Computed values

silicon (100) surface, 2×1 dimer reconstruction, with one hydrogen atom on each dimer atom, reaction Si-H* + MoOCl4 → Si-(MoOCl4·H)*, 1.18 nm² surface unit cell | r2SCAN+rVV10 (remark: not checked against measurements) | reaction energy to the adsorbed products, relative to the separated reactants -0.46 eV
TiO2 (anatase, clean (101) surface), reaction Hf(NMe2)3* → Hf(NMe2)2* + NMe2* (further dissociation; following Hf(NMe2)4 → Hf(NMe2)3* + NMe2*; the grafted Hf is bonded to three O of the surface), surface cell area 1.16 nm² | HSE06-D3(BJ)//r2SCAN+rVV10 (remark: not checked against measurements) | energy change of the reaction 1.48 eV
the reaction Ta(CH3CH(CH2)CH3)Br4* + H* → TaBr4* + CH3CH(CH3)CH3* on Al-terminated Al3Ta(110) | r2SCAN+rVV10//rev-vdW-DF2 (remark: this method puts whole depositions too far uphill) | energy change of the surface reaction, each species adsorbed on its own -1.60 eV
reaction Rh(PF3)* → Rh* + PF3* on Rh(111) precovered with 3.0 PF3 per nm², 1.01 nm² surface supercell | optB88-vdW//rev-vdW-DF2 (remark: this method puts whole depositions too far uphill) | energy change of the surface reaction, each species adsorbed on its own -0.09 eV
organosilicate glass (SiCOH) with CH3/Si = 1 (Si22C22O33H66 model), reaction Si-CH3 + NH3 → Si-NH2 + CH4 of one molecule with one Si-CH3 bond, a single typical 1.83 Å bond between the attacked Si (bound to 3 O, 1 C) and the leaving C (bound to 3 H, 1 Si, angles to the bond 110°, 111°, 111°) | r2SCAN on r2SCAN+rVV10 geometries (remark: the same calculation in r2SCAN+rVV10 missed its lab check on reaction energies; the glass is a bond-switching model; the molecule splits at another bond first) | reaction energy (relative to the gas-phase molecule and pristine glass, by-product in the gas phase, negative if exothermic) -0.74 eV
clean (111) facet of Pt, reaction Hf(NMe2)4 → C8H23HfN4* + H* (by C-H scission; Hf(NMe2)4 = tetrakis(dimethylamido)hafnium) at a full inhibitor layer of ethanol (bound by EtOH → C2H5O* + ½ H2; 4.2 per nm²), less one molecule per cell,, 1.67 nm² surface unit cell | rev-vdW-DF2//r2SCAN+rVV10 (remark: not checked against measurements) | reaction energy to the adsorbed products, relative to the separated reactants -1.83 eV
surface reaction hfac(ads) → CF2C(O)CHC(CF3)O(ads) + F(ads) on Ru(0001), hfac: hexafluoroacetylacetonate | r2SCAN+rVV10//rev-vdW-DF2 (remark: not checked against measurements) | energy change of the surface reaction, each species adsorbed on its own -0.53 eV
elementary step *AlH3F + *WOF3 → *WHOF3 + *AlH2F on the W(110) surface | RPBE//rev-vdW-DF2 (remark: this method puts whole depositions too far uphill) | energy change of the surface reaction, each species adsorbed on its own 0.78 eV
dissociation of adsorbed AlH(CH3) into adsorbed AlH and CH3 on the Al-terminated Al3Ti(110) surface | RPBE//rev-vdW-DF2 (remark: this method puts whole depositions too far uphill) | energy change of the surface reaction, each species adsorbed on its own 0.55 eV
the reaction IrCl3* + SiCl3* → IrCl2* + SiCl4* on Si-terminated IrSi(011) (axes b < a < c) | optB88-vdW//rev-vdW-DF2 (remark: this method puts whole depositions too far uphill; a bond is so stretched that an adsorbate may be little more than its pieces) | energy change of the surface reaction, each species adsorbed on its own 0.69 eV
elementary step acac* + HCOOH* -> Hacac* + HCOO* on the Ir(111) surface, Hacac: acetylacetone (enol), acac: acetylacetonate | r2SCAN+rVV10//rev-vdW-DF2 (remark: not checked against measurements) | energy change of the surface reaction, each species adsorbed on its own -0.66 eV
scission of surface-bound CNH2 into surface-bound NH2 and a carbon adatom on the Al/Ir termination of IrAl(110) | rev-vdW-DF2 (remark: not checked against measurements) | energy change of the surface reaction, each species adsorbed on its own 0.92 eV
amorphous SiO2 with 4.1 OH per nm², reaction O-H* + RuCpEt(CO)2 → O-Ru(C5H5)(CO)2* + C2H6 (RuCpEt(CO)2 = dicarbonyl(cyclopentadienyl)(ethyl)ruthenium), 1.45 nm² cell | rev-vdW-DF2//r2SCAN+rVV10 (remark: not checked against measurements; one patch of a glass that a learned potential made; the slab has a lower form) | reaction energy to the adsorbed products, relative to the separated reactants -1.27 eV | energy of the separated products relative to the separated reactants -1.12 eV | desorption energy E_des of the gas-phase product 0.16 eV
unpassivated Cu(111) surface, reaction MoO2Cl* → MoO2* + Cl* (further dissociation; following MoO2Cl2 → MoO2Cl* + Cl*; the grafted Mo is bonded to three Cu of the surface), surface cell area 0.88 nm² | rev-vdW-DF2//r2SCAN+rVV10 (remark: not checked against measurements) | energy change of the reaction 0.87 eV
the reaction CH3N(C)CH2CH2N(C)CH3* → CH3N(C)CH2CH2N(C)CH2* + H* on Al/Co-terminated CoAl(110) | rev-vdW-DF2 (remark: not checked against measurements) | energy change of the surface reaction, each species adsorbed on its own 0.36 eV
surface decomposition of CH3C(CH2)CH3* to CH3C(CH2)CH2* + H* on the Si termination of tetragonal-phase MoSi2(112) | rev-vdW-DF2 (remark: not checked against measurements) | energy change of the surface reaction, each species adsorbed on its own -0.22 eV